Within rev-vdW-DF2, the reaction NiCp(NO)* → Ni(NO)* + (Cp)* on Si-terminated NiSi2(111) precovered with 5.2 CH3 per nm² (1.15 nm² cell) is found to have a nickel-carbon distance in the activated complex (bond being broken) of 2.38 angstrom, a TS imaginary mode frequency with a frozen slab (absolute value) of 94 1/cm, a q_ads(TS), net Bader charge of -1.36 e and a zero-point energy contribution to the forward activation barrier of -0.03 eV.